First-principles data

K₂GaYO₄ [P2/m] was studied in r2SCAN meta-GGA, where its formation enthalpy equals -2.36 eV per atom.
Ge₉Si₅ [R3m] was studied in r2SCAN+rVV10 (remark: doubtful: it includes the strain energy of another functional's geometry), where its formation enthalpy equals 0.02 eV per atom.
SrLaRu₂Sn₂ [P4mm] was studied in MACE-MPA-0 (machine-learned potential), where its formation enthalpy equals -0.44 eV per atom.
SrGaAlS₄ [P4/nbm] was studied in r2SCAN+rVV10+SOC, where its formation enthalpy equals -1.59 eV per atom.
Within DFT (PBEsol), YScIn₂N₄ [P4/mmm] is found to have a formation enthalpy of -0.81 eV per atom.
Within PET-MAD-S 1.6 (machine-learned potential), Sr2YLuAg2Se6 [Cm] is found to have a formation enthalpy of -1.73 eV per atom.
Within r2SCAN meta-GGA, Cd2AgInS4 [Cm] is found to have a formation enthalpy of -0.66 eV per atom.
Within HSE06 hybrid DFT, Nb₆W [C2/m] is found to have a formation enthalpy of -0.01 eV per atom.
Within AM05, ZrPdIn [Cmcm] (remark: doubtful: it includes the strain energy of another functional's geometry) is found to have a formation enthalpy of -0.57 eV per atom.
Sc2GaN3 [P3m1] was studied in r2SCAN meta-GGA, where its formation enthalpy equals -1.39 eV per atom.
K₃SbS₂Se₂ [Fmm2] was studied in PET-OMAD-S+D3(BJ) (machine-learned potential), where its formation enthalpy equals -0.93 eV per atom.
Within WC, Sr₃BN₃ [P4/mmm] is found to have a formation enthalpy of -1.03 eV per atom.
Within AM05, Sr₆GeO₈ [Fm-3m] (remark: doubtful: it includes the strain energy of another functional's geometry) is found to have a formation enthalpy of -2.49 eV per atom.
Within MS2, Ag₂CdSiSe₃Te [Cm] (remark: doubtful: it includes the strain energy of another functional's geometry) is found to have a formation enthalpy of -0.24 eV per atom.
Within DFT-LDA, ZrSn₂Se₆ [C2/m] is found to have a formation enthalpy of -0.62 eV per atom.
Within r2SCAN+rVV10, YNi₃Cu₂ [P6/mmm] is found to have a formation enthalpy of -0.25 eV per atom.